Computed values

Hf2ZrO6 [P21/c], (31-1) surface by r2SCAN meta-GGA => surface energy per unit area 1.2 J/m²